Computed values

Task: estimate the HSE06 result for the orthorhombic SnGeTe₂ (100) surface (Fdd2) (d_slab = 15.1 Å).
Answer: theoretical minimum vertical band gap 0.617 eV

Q: What does PBEsol give for a (112̄0)-cut slab of ZnKP (~10 Å thick, indexed on the ordered crystal's axes, outermost K replaced by Na)?
A: The theoretical minimum vertical band gap is 1.189 eV.